First-principles data

vdW-DF2 run on Si(nPr)(OMe)3 adsorbed on TiN(111), with a full layer of O in the places of the next N, and H on one O in three, coverage 0.62 per nm², intact (remark: not checked against measurements; an idealized termination) finished: adsorption energy (negative if bound) = -1.04 eV
B2GP-PLYP-D3(BJ)//ωB97X-D3(BJ) run on fragmentation of gaseous SiH3OO into O2 and SiH3⁻ upon electron capture, parent molecule: silylperoxyl radical (remark: not checked against measurements) finished: thermochemical threshold energy at 0 K = 0.73 eV